LDA run on ordered In0.6Al0.4N [R-3m, #166] finished: calculated largest spacing between adjacent energy levels near the Fermi level = 1.434 eV, calculated occupied-unoccupied gap = 1.434 eV; vs observed: In0.6Al0.4N (alloy, P63mc): optical gap 2.3 eV (film, 298 K, apparent gap, high residual carrier concentration, optical transmittance)
PBEsol run on Li2MnBr5 (lithium manganese bromide) [Cm, #8] (remark: doubtful) finished: calculated largest spacing between adjacent energy levels near the Fermi level = 0.751 eV
N12-SX run on Zn8AuP15 [P1] finished: calculated largest spacing between adjacent energy levels near the Fermi level = 0.664 eV, calculated occupied-unoccupied gap = 0.664 eV
PBEsol run on cubic In2Ge2O7, substitutional ruthenium on the germanium site (RuGe), 1-in-8 replacement (remark: doubtful) finished: calculated largest spacing between adjacent energy levels near the Fermi level = 0.283 eV; vs observed: undoped In2Ge2O7 (C2/m): band gap 4.43 eV
r2SCAN run on Cu3TeS3F [R3m], Al substituting for Te, 1 in 4 finished: calculated largest spacing between adjacent energy levels near the Fermi level = 0.527 eV, calculated occupied-unoccupied gap = 0.000 eV
HSE06 run on KAuBr6 [P-1], neutral Br vacancy (3-fold site), 32-atom cell finished: calculated largest spacing between adjacent energy levels near the Fermi level = 1.624 eV, calculated occupied-unoccupied gap = 1.624 eV, cell spin magnetic moment = 1 Bohr magnetons, maximum local spin moment = 0.336 Bohr magnetons
HSE06 run on Ba2LaNbO6 (barium lanthanum niobium oxide) [R-3, #148] finished: calculated largest spacing between adjacent energy levels near the Fermi level = 4.686 eV, calculated occupied-unoccupied gap = 4.686 eV
HSE06 run on K2PbSn2Se4 (potassium lead tin selenide) [C2/m, #12], substitutional germanium on the tin site (GeSn), 1-in-12 replacement finished: calculated largest spacing between adjacent energy levels near the Fermi level = 1.110 eV, calculated occupied-unoccupied gap = 1.110 eV